Calculated properties

Task: estimate the r²SCAN+U result for MnO₄Ti in P2/c.
Answer: cell volume per atom 9.7 A^3/atom

Q: What does r²SCAN+U give for BiMnNaO₄ in P4/nmm?
A: The cell volume per atom is 12.2 A^3/atom.